- ThNiSn (F-43m): DFT-r2SCAN lattice thermal conductivity along a at 300 K by the Boltzmann equation in r2SCAN 6.58 W/(m K), lattice thermal conductivity along b at 300 K by the Boltzmann equation in r2SCAN 6.58 W/(m K), lattice thermal conductivity along c at 300 K by the Boltzmann equation in r2SCAN 6.58 W/(m K), free path beyond which half of the heat is carried at 300 K by the Boltzmann equation in r2SCAN 28.9 nm, mean lattice thermal conductivity with one isotope of each element at 300 K by the Boltzmann equation in r2SCAN 6.68 W/(m K), share of the heat-carrying phonons' scattering that is by four-phonon collisions at 300 K by the Boltzmann equation in r2SCAN 7.4 %
- cubic barium fluoride (Fm-3m): DFT-r2SCAN lattice thermal conductivity along a at 300 K by the Boltzmann equation in r2SCAN 7.96 W/(m K), lattice thermal conductivity along b at 300 K by the Boltzmann equation in r2SCAN 7.96 W/(m K), lattice thermal conductivity along c at 300 K by the Boltzmann equation in r2SCAN 7.96 W/(m K), free path beyond which half of the heat is carried at 300 K by the Boltzmann equation in r2SCAN 49.5 nm, mean lattice thermal conductivity with one isotope of each element at 300 K by the Boltzmann equation in r2SCAN 7.99 W/(m K), share of the heat-carrying phonons' scattering that is by four-phonon collisions at 300 K by the Boltzmann equation in r2SCAN 8.6 % [observed: thermal conductivity 11.7 W/(m K)]
- Mg3Nb6O11 (P-3m1): DFT-r2SCAN lattice thermal conductivity along a at 300 K by the Boltzmann equation in r2SCAN 19.30 W/(m K), lattice thermal conductivity along b at 300 K by the Boltzmann equation in r2SCAN 19.30 W/(m K), lattice thermal conductivity along c at 300 K by the Boltzmann equation in r2SCAN 15.84 W/(m K), free path beyond which half of the heat is carried at 300 K by the Boltzmann equation in r2SCAN 114.4 nm, mean lattice thermal conductivity with one isotope of each element at 300 K by the Boltzmann equation in r2SCAN 18.37 W/(m K), share of the heat-carrying phonons' scattering that is by four-phonon collisions at 300 K by the Boltzmann equation in r2SCAN 1.9 %
- CuPt-ordered Ga2AsP (R3m): r²SCAN+rVV10 lattice thermal conductivity along a at 300 K by the Boltzmann equation in r2SCAN 44.26 W/(m K), lattice thermal conductivity along b at 300 K by the Boltzmann equation in r2SCAN 44.26 W/(m K), lattice thermal conductivity along c at 300 K by the Boltzmann equation in r2SCAN 40.42 W/(m K), free path beyond which half of the heat is carried at 300 K by the Boltzmann equation in r2SCAN 355.6 nm, mean lattice thermal conductivity with one isotope of each element at 300 K by the Boltzmann equation in r2SCAN 44.18 W/(m K), share of the heat-carrying phonons' scattering that is by four-phonon collisions at 300 K by the Boltzmann equation in r2SCAN 8.0 % [observed: GaP0.5As0.5 (alloy, F-43m): thermal conductivity 0.14 W/(cm K), or 14 W/(m K) (polycrystal, 273 K, Te-, Se- or Si-doped, n = 2-4e18 cm-3)]
- HoWB4 (Pbam): DFT-r2SCAN lattice thermal conductivity along a at 300 K by the Boltzmann equation in r2SCAN 37.56 W/(m K), lattice thermal conductivity along b at 300 K by the Boltzmann equation in r2SCAN 33.25 W/(m K), lattice thermal conductivity along c at 300 K by the Boltzmann equation in r2SCAN 45.66 W/(m K), free path beyond which half of the heat is carried at 300 K by the Boltzmann equation in r2SCAN 247.9 nm, mean lattice thermal conductivity with one isotope of each element at 300 K by the Boltzmann equation in r2SCAN 40.65 W/(m K), share of the heat-carrying phonons' scattering that is by four-phonon collisions at 300 K by the Boltzmann equation in r2SCAN 2.6 %
- Mg8ZnN6 (P6_3/mcm): DFT-r2SCAN lattice thermal conductivity along a at 300 K by the Boltzmann equation in r2SCAN 5.82 W/(m K), lattice thermal conductivity along b at 300 K by the Boltzmann equation in r2SCAN 5.82 W/(m K), lattice thermal conductivity along c at 300 K by the Boltzmann equation in r2SCAN 8.38 W/(m K), free path beyond which half of the heat is carried at 300 K by the Boltzmann equation in r2SCAN 39.5 nm, mean lattice thermal conductivity with one isotope of each element at 300 K by the Boltzmann equation in r2SCAN 6.83 W/(m K), share of the heat-carrying phonons' scattering that is by four-phonon collisions at 300 K by the Boltzmann equation in r2SCAN 5.1 %
- NaNb3O8 (sodium triniobate) (P2_1/c): DFT-r2SCAN lattice thermal conductivity along a at 300 K by the Boltzmann equation in r2SCAN 2.67 W/(m K), lattice thermal conductivity along b at 300 K by the Boltzmann equation in r2SCAN 4.09 W/(m K), lattice thermal conductivity along c at 300 K by the Boltzmann equation in r2SCAN 2.35 W/(m K), free path beyond which half of the heat is carried at 300 K by the Boltzmann equation in r2SCAN 27.1 nm, mean lattice thermal conductivity with one isotope of each element at 300 K by the Boltzmann equation in r2SCAN 3.00 W/(m K), share of the heat-carrying phonons' scattering that is by four-phonon collisions at 300 K by the Boltzmann equation in r2SCAN 4.8 %
- stannite Cu2ZnSiTe4: DFT-r2SCAN lattice thermal conductivity along a at 300 K by the Boltzmann equation in r2SCAN 9.20 W/(m K), lattice thermal conductivity along b at 300 K by the Boltzmann equation in r2SCAN 9.20 W/(m K), lattice thermal conductivity along c at 300 K by the Boltzmann equation in r2SCAN 7.30 W/(m K), free path beyond which half of the heat is carried at 300 K by the Boltzmann equation in r2SCAN 141.3 nm, mean lattice thermal conductivity with one isotope of each element at 300 K by the Boltzmann equation in r2SCAN 8.79 W/(m K), share of the heat-carrying phonons' scattering that is by four-phonon collisions at 300 K by the Boltzmann equation in r2SCAN 15.8 %
- Sr2Sc2Sn2O (I4/mmm): DFT-r2SCAN (remark: without scattering by electrons; metallic, and in good metals electrons carry most of the heat; the lattice part leaves out scattering by electrons, so may be too high) lattice thermal conductivity along a at 300 K by the Boltzmann equation in r2SCAN 6.04 W/(m K), lattice thermal conductivity along b at 300 K by the Boltzmann equation in r2SCAN 6.04 W/(m K), lattice thermal conductivity along c at 300 K by the Boltzmann equation in r2SCAN 1.87 W/(m K), mean lattice thermal conductivity with one isotope of each element at 300 K by the Boltzmann equation in r2SCAN 4.73 W/(m K), lattice thermal conductivity in its best direction at 300 K by the Boltzmann equation in r2SCAN 6.04 W/(m K)
- PdS (palladium sulfide) (P4_2/mmc): DFT-r2SCAN (remark: without scattering by electrons) lattice thermal conductivity along a at 300 K by the Boltzmann equation in r2SCAN 45.13 W/(m K), lattice thermal conductivity along b at 300 K by the Boltzmann equation in r2SCAN 45.13 W/(m K), lattice thermal conductivity along c at 300 K by the Boltzmann equation in r2SCAN 35.67 W/(m K), mean lattice thermal conductivity with one isotope of each element at 300 K by the Boltzmann equation in r2SCAN 46.04 W/(m K), lattice thermal conductivity in its best direction at 300 K by the Boltzmann equation in r2SCAN 45.13 W/(m K)
- chalcopyrite CuBSe2 (I-42d): DFT-r2SCAN lattice thermal conductivity along a at 300 K by the Boltzmann equation in r2SCAN 6.92 W/(m K), lattice thermal conductivity along b at 300 K by the Boltzmann equation in r2SCAN 6.92 W/(m K), lattice thermal conductivity along c at 300 K by the Boltzmann equation in r2SCAN 7.97 W/(m K), free path beyond which half of the heat is carried at 300 K by the Boltzmann equation in r2SCAN 102.4 nm, mean lattice thermal conductivity with one isotope of each element at 300 K by the Boltzmann equation in r2SCAN 7.53 W/(m K), share of the heat-carrying phonons' scattering that is by four-phonon collisions at 300 K by the Boltzmann equation in r2SCAN 6.0 %
- CsAsTeO6 (P312): DFT-r2SCAN lattice thermal conductivity along a at 300 K by the Boltzmann equation in r2SCAN 8.69 W/(m K), lattice thermal conductivity along b at 300 K by the Boltzmann equation in r2SCAN 8.69 W/(m K), lattice thermal conductivity along c at 300 K by the Boltzmann equation in r2SCAN 1.22 W/(m K), free path beyond which half of the heat is carried at 300 K by the Boltzmann equation in r2SCAN 19.6 nm, mean lattice thermal conductivity with one isotope of each element at 300 K by the Boltzmann equation in r2SCAN 6.27 W/(m K), share of the heat-carrying phonons' scattering that is by four-phonon collisions at 300 K by the Boltzmann equation in r2SCAN 8.5 %
- AgCuHgSiTe4 (I-4): DFT-r2SCAN lattice thermal conductivity along a at 300 K by the Boltzmann equation in r2SCAN 1.00 W/(m K), lattice thermal conductivity along b at 300 K by the Boltzmann equation in r2SCAN 1.00 W/(m K), lattice thermal conductivity along c at 300 K by the Boltzmann equation in r2SCAN 0.98 W/(m K), free path beyond which half of the heat is carried at 300 K by the Boltzmann equation in r2SCAN 80.7 nm, mean lattice thermal conductivity with one isotope of each element at 300 K by the Boltzmann equation in r2SCAN 1.00 W/(m K), lattice thermal conductivity in its best direction at 300 K by the Boltzmann equation in r2SCAN 1.00 W/(m K)
- rhombohedral antimony telluride: r²SCAN+D4 lattice thermal conductivity along a at 300 K by the Boltzmann equation in r2SCAN 1.94 W/(m K), lattice thermal conductivity along b at 300 K by the Boltzmann equation in r2SCAN 1.94 W/(m K), lattice thermal conductivity along c at 300 K by the Boltzmann equation in r2SCAN 0.61 W/(m K), share of the heat-carrying phonons' scattering that is by four-phonon collisions at 300 K by the Boltzmann equation in r2SCAN 9.0 %, free path beyond which half of the heat is carried at 300 K by the Boltzmann equation in r2SCAN 15.9 nm, mean lattice thermal conductivity with one isotope of each element at 300 K by the Boltzmann equation in r2SCAN 1.50 W/(m K) [observed: thermal conductivity 4 W/(m K) (in the basal plane, bulk, approximate), thermal conductivity 1 W/(m K) (along c, bulk, approximate)]
- MgSiSbP (I2_12_12_1): DFT-r2SCAN lattice thermal conductivity along a at 300 K by the Boltzmann equation in r2SCAN 9.77 W/(m K), lattice thermal conductivity along b at 300 K by the Boltzmann equation in r2SCAN 11.12 W/(m K), lattice thermal conductivity along c at 300 K by the Boltzmann equation in r2SCAN 8.75 W/(m K), free path beyond which half of the heat is carried at 300 K by the Boltzmann equation in r2SCAN 171.0 nm, mean lattice thermal conductivity with one isotope of each element at 300 K by the Boltzmann equation in r2SCAN 10.03 W/(m K), share of the heat-carrying phonons' scattering that is by four-phonon collisions at 300 K by the Boltzmann equation in r2SCAN 7.9 %
- Zn2SiSe4 (I-42m): DFT-r2SCAN lattice thermal conductivity along a at 300 K by the Boltzmann equation in r2SCAN 6.40 W/(m K), lattice thermal conductivity along b at 300 K by the Boltzmann equation in r2SCAN 6.40 W/(m K), lattice thermal conductivity along c at 300 K by the Boltzmann equation in r2SCAN 9.81 W/(m K), free path beyond which half of the heat is carried at 300 K by the Boltzmann equation in r2SCAN 96.7 nm, mean lattice thermal conductivity with one isotope of each element at 300 K by the Boltzmann equation in r2SCAN 7.75 W/(m K), share of the heat-carrying phonons' scattering that is by four-phonon collisions at 300 K by the Boltzmann equation in r2SCAN 8.9 %
- lanthanum borogermanate stillwellite (P3_1): DFT-r2SCAN lattice thermal conductivity along a at 300 K by the Boltzmann equation in r2SCAN 2.66 W/(m K), lattice thermal conductivity along b at 300 K by the Boltzmann equation in r2SCAN 2.66 W/(m K), lattice thermal conductivity along c at 300 K by the Boltzmann equation in r2SCAN 4.83 W/(m K), free path beyond which half of the heat is carried at 300 K by the Boltzmann equation in r2SCAN 31.0 nm, mean lattice thermal conductivity with one isotope of each element at 300 K by the Boltzmann equation in r2SCAN 3.42 W/(m K), share of the heat-carrying phonons' scattering that is by four-phonon collisions at 300 K by the Boltzmann equation in r2SCAN 8.8 %
- monoclinic strontium metaniobate: DFT-r2SCAN lattice thermal conductivity along a at 300 K by the Boltzmann equation in r2SCAN 5.08 W/(m K), lattice thermal conductivity along b at 300 K by the Boltzmann equation in r2SCAN 3.60 W/(m K), lattice thermal conductivity along c at 300 K by the Boltzmann equation in r2SCAN 3.56 W/(m K), free path beyond which half of the heat is carried at 300 K by the Boltzmann equation in r2SCAN 22.2 nm, mean lattice thermal conductivity with one isotope of each element at 300 K by the Boltzmann equation in r2SCAN 4.08 W/(m K), share of the heat-carrying phonons' scattering that is by four-phonon collisions at 300 K by the Boltzmann equation in r2SCAN 4.0 %
- NaCa2LaF8 (I4/mmm): DFT-r2SCAN lattice thermal conductivity along a at 300 K by the Boltzmann equation in r2SCAN 3.35 W/(m K), lattice thermal conductivity along b at 300 K by the Boltzmann equation in r2SCAN 3.35 W/(m K), lattice thermal conductivity along c at 300 K by the Boltzmann equation in r2SCAN 3.24 W/(m K), free path beyond which half of the heat is carried at 300 K by the Boltzmann equation in r2SCAN 13.6 nm, mean lattice thermal conductivity with one isotope of each element at 300 K by the Boltzmann equation in r2SCAN 3.32 W/(m K), share of the heat-carrying phonons' scattering that is by four-phonon collisions at 300 K by the Boltzmann equation in r2SCAN 12.0 %
- scheelite sodium perrhenate: DFT-r2SCAN lattice thermal conductivity along a at 300 K by the Boltzmann equation in r2SCAN 0.93 W/(m K), lattice thermal conductivity along b at 300 K by the Boltzmann equation in r2SCAN 0.93 W/(m K), lattice thermal conductivity along c at 300 K by the Boltzmann equation in r2SCAN 0.85 W/(m K), free path beyond which half of the heat is carried at 300 K by the Boltzmann equation in r2SCAN 3.8 nm, mean lattice thermal conductivity with one isotope of each element at 300 K by the Boltzmann equation in r2SCAN 0.91 W/(m K), share of the heat-carrying phonons' scattering that is by four-phonon collisions at 300 K by the Boltzmann equation in r2SCAN 20.6 %
- LiCrBr4 (P2/m): r²SCAN+rVV10 (remark: without scattering by spins) lattice thermal conductivity along a at 300 K by the Boltzmann equation in r2SCAN 0.69 W/(m K), lattice thermal conductivity along b at 300 K by the Boltzmann equation in r2SCAN 5.48 W/(m K), lattice thermal conductivity along c at 300 K by the Boltzmann equation in r2SCAN 2.07 W/(m K), mean lattice thermal conductivity with one isotope of each element at 300 K by the Boltzmann equation in r2SCAN 2.78 W/(m K), lattice thermal conductivity in its best direction at 300 K by the Boltzmann equation in r2SCAN 5.48 W/(m K)
- Sr3Al2As4 (C2/c): DFT-r2SCAN lattice thermal conductivity along a at 300 K by the Boltzmann equation in r2SCAN 1.85 W/(m K), lattice thermal conductivity along b at 300 K by the Boltzmann equation in r2SCAN 1.94 W/(m K), lattice thermal conductivity along c at 300 K by the Boltzmann equation in r2SCAN 1.54 W/(m K), free path beyond which half of the heat is carried at 300 K by the Boltzmann equation in r2SCAN 31.8 nm, mean lattice thermal conductivity with one isotope of each element at 300 K by the Boltzmann equation in r2SCAN 1.78 W/(m K), share of the heat-carrying phonons' scattering that is by four-phonon collisions at 300 K by the Boltzmann equation in r2SCAN 11.4 %
- Cd2OTe (I-42d): r²SCAN+rVV10 (remark: without scattering by electrons) lattice thermal conductivity along a at 300 K by the Boltzmann equation in r2SCAN 2.05 W/(m K), lattice thermal conductivity along b at 300 K by the Boltzmann equation in r2SCAN 2.05 W/(m K), lattice thermal conductivity along c at 300 K by the Boltzmann equation in r2SCAN 1.88 W/(m K), mean lattice thermal conductivity with one isotope of each element at 300 K by the Boltzmann equation in r2SCAN 2.01 W/(m K), lattice thermal conductivity in its best direction at 300 K by the Boltzmann equation in r2SCAN 2.05 W/(m K)
- kotoite (magnesium orthoborate): DFT-r2SCAN lattice thermal conductivity along a at 300 K by the Boltzmann equation in r2SCAN 13.63 W/(m K), lattice thermal conductivity along b at 300 K by the Boltzmann equation in r2SCAN 12.14 W/(m K), lattice thermal conductivity along c at 300 K by the Boltzmann equation in r2SCAN 10.36 W/(m K), free path beyond which half of the heat is carried at 300 K by the Boltzmann equation in r2SCAN 26.7 nm, mean lattice thermal conductivity with one isotope of each element at 300 K by the Boltzmann equation in r2SCAN 12.38 W/(m K), share of the heat-carrying phonons' scattering that is by four-phonon collisions at 300 K by the Boltzmann equation in r2SCAN 4.7 %